Simulation summary

Crystal, Space group, Functional, Remark, Energy relative to the composition-weighted average of LaAgF₄ and ScAgF₄ in their P4/mmm forms [meV per atom]
LaScAg2F8, I4/mmm, BLYP, doubtful: the cell and its end members may not have kept one structure, 12.49